First-principles data

Formula & Space group & Theory & Remark & Directionally averaged hole effective mass (harmonic mean) [m₀] \\
\hline
ordered Cs1.5Rb0.5LiSb & Pm & DFT (PBEsol) & doubtful & 3.349 \\